First-principles data

Crystal; Space group; Case; Method; Remark; Phonon frequency at the scattering resonance [THz]
alpha-aluminum(III) oxide; R-3c; As_{Al}, relaxed off-site As configuration, -2 charge state; HSE06 (partly with r²SCAN force constants) + T-matrix; "not checked against measurements; the defect's scattering is probably a little low; a weak resonance can come from the cell's size"; 3.6